| formula | symmetry | system | theory | remark | surface formation energy [J/m2] |
|---|---|---|---|---|---|
| Cd3SeS2 | I4/mmm | (110) surface | r2SCAN+rVV10 | - | 0.5 |
| Mg-Hg compound MgHg2 | I4/mmm | (211) surface plane | PBEsol | - | 0.6 |
| Ag-Cd-In compound Ag3CdIn4 | I4/mmm | (112) surface plane | r2SCAN+rVV10 | - | 0.7 |
| zircon-type BiVO4 (301) surface | - | - | r2SCAN+rVV10 | - | 0.6 |
| Sr3Mg2CdZn3Sb6 (101) surface | Cm | - | r2SCAN | - | 0.4 |
| ordered BeSe0.5S0.5 (100) surface | P-4m2 | - | r2SCAN | - | 0.6 |
| CsYP2Se6 (0001) surface | P312 | another cut | r2SCAN+rVV10 | perhaps lowered by a distortion | 0.3 |
| Cs2BeGeTe4 (012) surface | Fddd | - | r2SCAN+rVV10 | - | 0.2 |
| Ag-In-Ga compound Ag3In8Ga | C2 | (111) surface plane | PBEsol | - | 0.6 |
| vanadium technetium telluride VTcTe | F-43m | (210) surface plane | r2SCAN+rVV10 | - | 1.9 |
| CaSiTeO6 (10-13) surface | P6322 | - | r2SCAN | may be polar | 1.3 |
| sodium hafnium oxide Na2HfO3 | C2/m | (10-1) surface plane | r2SCAN | - | 0.9 |
| strontium iridium oxide SrIrO3 | Cmcm | (130) surface plane | r2SCAN | - | 1.1 |
| Zn7InCrSn3ON11 (130) surface | Pmn21 | no spin | r2SCAN | may be polar | 1.3 |
| Ca-Pd-Zn compound Ca2Pd3Zn | R-3m | (11-23) surface plane | r2SCAN | - | 1.1 |
| vanadium oxide VO2 | Pbcn | (111) surface plane | r2SCAN | - | 0.8 |
| HgGa2SiP4 (103) surface | I-42m | - | r2SCAN | - | 0.9 |
| Sn3TeS6 (100) surface | C2 | - | r2SCAN+rVV10 | - | 0.4 |
| Nb5SiSb2 (010) surface | Pnma | - | r2SCAN+rVV10 | - | 1.4 |
| Mn-Ru-Sn compound MnRuSn | P4/nmm | (001) surface plane | r2SCAN | - | 0.5 |
| iridium platinum antimonide IrPtSb3 | R-3 | (0001) surface plane | r2SCAN | - | 0.9 |
| Cu3Ta7O19 | P-1 | (1-11) surface | r2SCAN+U | - | 1.2 |
| Sc3As2S | Immm | (010) surface | r2SCAN+rVV10 | - | 0.9 |
| erbium nickel zinc silicide ErNiZnSi2 | P4/nmm | (112) surface plane, no spin | r2SCAN | - | 1.4 |